Crystal; Case; Theory; Remark; Result
Al(CH3CH(CH2)CH3)3Cl* → Al(CH3CH(CH2)CH3)2Cl* + CH3CH(CH2)CH3* on the Al/Sc-terminated Al3Sc(111) surface; -; rev-vdW-DF2; this method missed its lab check; E_TS − E_IS, with the adsorbed reactant as initial state 0.75 eV
the reaction MoO(NH3)Cl2* → MoO(NH2)Cl2* + H* on Mo/N-terminated β-Mo2N(001); -; RPBE//rev-vdW-DF2; -; E_TS − E_IS, with the adsorbed reactant as initial state 0.97 eV
Si(CH3)3(a) → Si(CH3)2(a) + CH3(a) on the copper (111) surface; -; r²SCAN+rVV10//rev-vdW-DF2; "the same calculation in rev-vdW-DF2 missed its lab check; only an estimate, as no saddle converged"; E_TS − E_IS, with the adsorbed reactant as initial state 1.07 eV
formation of CH3CCH* and an adsorbed hydrogen atom from CH3CCH2* on silicon-terminated C49-type TiSi2(021) (Miller indices for a < c < b); -; RPBE//rev-vdW-DF2; -; E_TS − E_IS, with the adsorbed reactant as initial state 0.68 eV
the reaction Ir(CH2CHCHCH2)(Cp)* → Ir(Cp)* + CH2CHCHCH2* on Ir(111); -; rev-vdW-DF2; "this method missed its lab check; only an estimate, as no saddle converged"; "E_TS − E_IS, with the adsorbed reactant as initial state 0.51 eV; E_TS − E(gas-phase reactant) -0.51 eV"
CH3C(CH)(CH3)NH2* dissociation to CH3C(C)(CH3)NH2* + H* at the (0001) surface of cobalt; -; optB88-vdW//rev-vdW-DF2; the same calculation in rev-vdW-DF2 missed its lab check; E_TS − E_IS, with the adsorbed reactant as initial state 0.31 eV
surface decomposition of CF2C(O)CHC(CF3)O* to CF3CCHC(CF2)O* + O* on the Al termination of θ-CuAl2(001); -; optB88-vdW//rev-vdW-DF2; "the same calculation in rev-vdW-DF2 missed its lab check; further bonds break past the saddle"; E_TS − E_IS, with the adsorbed reactant as initial state 0.21 eV
dissociation of SiI2OCH(CH2N(CH3)2)(CH3)* into dmap* and SiI2* on Ni/Si-terminated NiSi(111); dmap: 1-dimethylamino-2-propoxide; r²SCAN+rVV10//rev-vdW-DF2; the same calculation in rev-vdW-DF2 missed its lab check; E_TS − E_IS, with the adsorbed reactant as initial state 0.60 eV
SiCl2I2(a) → SiClI2(a) + Cl(a) on the Si-terminated (112) face of the tetragonal polymorph of MoSi2; -; RPBE//rev-vdW-DF2; "an adsorbate has partly split; the path may rise further; the barrier may be far too high, as the path may not begin at the reactant's lowest pose; only an estimate, as no saddle converged; the reactant is unbound in this method, so this means little"; E_TS − E_IS, with the adsorbed reactant as initial state 0.25 eV
the reaction Ta(N(CH3)2)N* → TaN* + N(CH3)2* on N-terminated ε-TaN(10-11); -; r²SCAN+rVV10//rev-vdW-DF2; "the same calculation in rev-vdW-DF2 missed its lab check; may include the slab's own magnetism"; E_TS − E_IS, with the adsorbed reactant as initial state 0.65 eV
CH2CNHCH2* dissociation to CH2CNHCH* + H* at the (111) surface of rhodium; -; RPBE//rev-vdW-DF2; -; E_TS − E_IS, with the adsorbed reactant as initial state 0.65 eV
CH3CHCHN(CH2)CH2(ads) → CH2CHCHN(CH2)CH2(ads) + H(ads) on Si-terminated NiSi2(111); -; rev-vdW-DF2; this method missed its lab check; E_TS − E_IS, with the adsorbed reactant as initial state 1.22 eV
the reaction Ti(NH)F* → Ti(NH)* + F* on N/Ti-terminated TiN(100); -; r²SCAN+rVV10//rev-vdW-DF2; the same calculation in rev-vdW-DF2 missed its lab check; E_TS − E_IS, with the adsorbed reactant as initial state 2.20 eV
reaction Ru(hfac)2(CO)2* → Ru(CF3C(O)CC(CF3)O)(hfac)(CO)2* + H* on Ru(0001); hfac: hexafluoroacetylacetonate; rev-vdW-DF2; this method missed its lab check; "E_TS − E_IS, with the adsorbed reactant as initial state 1.19 eV; E_TS − E(gas-phase reactant) -2.16 eV"
CH3CO* dissociation to CH3C* + O* at the (110) surface of molybdenum; -; rev-vdW-DF2; this method missed its lab check; E_TS − E_IS, with the adsorbed reactant as initial state 0.23 eV
the reaction CH3N* → CH3* + N* on Al/Co-terminated CoAl(110); -; optB88-vdW//rev-vdW-DF2; the same calculation in rev-vdW-DF2 missed its lab check; E_TS − E_IS, with the adsorbed reactant as initial state 1.72 eV
CH3CO(a) → CH3C(a) + O(a) on the (110) face of CsCl-prototype RuSi terminated by both Ru and Si; -; rev-vdW-DF2; this method missed its lab check; E_TS − E_IS, with the adsorbed reactant as initial state 1.13 eV
AlH2(CH3)* → AlH2* + CH3* on Al-terminated γ-TiAl(110); -; optB88-vdW//rev-vdW-DF2; the same calculation in rev-vdW-DF2 missed its lab check; "E_TS − E_IS, with the adsorbed reactant as initial state 0.92 eV; E_TS − E(gas-phase reactant) -1.02 eV"
bond-breaking step that turns adsorbed CH3NHCHCH into adsorbed CH3NCHCH plus hydrogen adatom on Co/Si-terminated CoSi(100); -; rev-vdW-DF2; this method missed its lab check; E_TS − E_IS, with the adsorbed reactant as initial state 0.78 eV
AlH(CH3)* fragmentation step giving AlH* + CH3* on a NiAl(110) slab with an Al/Ni mixed termination; -; RPBE//rev-vdW-DF2; -; E_TS − E_IS, with the adsorbed reactant as initial state 1.24 eV
SiClF2(ads) → SiF2(ads) + Cl(ads) on Si-terminated TaSi2(10-12); -; r²SCAN+rVV10//rev-vdW-DF2; the same calculation in rev-vdW-DF2 missed its lab check; E_TS − E_IS, with the adsorbed reactant as initial state 0.29 eV
the reaction NiF* → Ni* + F* on Ni-terminated δ-Ni2Si(100) (axes b < a < c); -; r²SCAN+rVV10//rev-vdW-DF2; "the same calculation in rev-vdW-DF2 missed its lab check; the saddle is mainly another motion than the bond's breaking"; E_TS − E_IS, with the adsorbed reactant as initial state 0.30 eV
the reaction Si2H6* → 2 SiH3* on Si-terminated MnP-type RhSi(011) (axes b < a < c); -; RPBE//rev-vdW-DF2; "the barrier may be far too high, as the path may not begin at the reactant's lowest pose; only an estimate, as no saddle converged"; "E_TS − E_IS, with the adsorbed reactant as initial state 0.61 eV; E_TS − E(gas-phase reactant) 0.70 eV"
W(C2H5)F2(a) → WF2(a) + C2H5(a) on the tungsten (110) surface; -; rev-vdW-DF2; this method missed its lab check; E_TS − E_IS, with the adsorbed reactant as initial state 0.54 eV
carbon-depositing step CCCCC* → CCCC* + C* on aluminum-terminated Al3Ti(110); -; RPBE//rev-vdW-DF2; -; E_TS − E_IS, with the adsorbed reactant as initial state 1.22 eV
CH3N(ads) → CH3(ads) + N(ads) on Si-terminated NbSi2(10-12); -; r²SCAN+rVV10//rev-vdW-DF2; "the same calculation in rev-vdW-DF2 missed its lab check; the surface itself rearranges"; E_TS − E_IS, with the adsorbed reactant as initial state 2.03 eV
CH2NH2* fragmentation step giving CH2* + NH2* on an IrAl(110) slab with an Al/Ir mixed termination; -; optB88-vdW//rev-vdW-DF2; the same calculation in rev-vdW-DF2 missed its lab check; E_TS − E_IS, with the adsorbed reactant as initial state 1.16 eV
surface reaction SiClOC(CH3)(CHC(CH3)(O))(ads) → SiOC(CH3)(CHC(CH3)(O))(ads) + Cl(ads) on IrSi(011) with Si termination (b < a < c setting); -; optB88-vdW//rev-vdW-DF2; the same calculation in rev-vdW-DF2 missed its lab check; E_TS − E_IS, with the adsorbed reactant as initial state 0.46 eV